Computed values

Au3Pd12Mn [P4/mmm, #123], substitutional cobalt impurity at the palladium site (site 5 of 5), 1/24 substitution by r2SCAN -> substitutional energy 0.06 eV
Mg5CdO6 [Cm, #8] by r2SCAN -> mean bond length at the Mg site for 4-fold coordination 1.983 angstrom
GaAlAuRh2MnTi2 [I212121, #24] by AM05 (remark: doubtful: it includes the strain energy of another functional's geometry) -> formation energy per atom -0.65 eV/atom
Hg3Cd2Te5 [Imm2, #44] by Stillinger-Weber (force field) -> V/N 33.8 Å³/atom
MnGaB [Cmmm], (110) surface, 5.5 Å film by PBEsol -> average DOS within approximately ±0.2 eV of the Fermi level 0.364 states/eV per atom, spin polarization ratio near the Fermi energy 21.32 %, largest atomic spin magnetic moment 2.145 μ_B
monoclinic zinc diarsenide, (0 0 1)-oriented surface, 7.8 Å thick by r2SCAN -> IP 4.86 eV
Al2Ti6O [Fm-3m, #225], neutral titanium vacancy, 36-atom cell, μi = μi(pure element) by SCAN+rVV10 (remark: doubtful: it includes the strain energy of another functional's geometry) -> formation energy 2.65 eV
Zr3HfO [Pm-3m, #221] by HSE06 -> average DOS within approximately ±0.4 eV of the Fermi level 0.561 states/eV per atom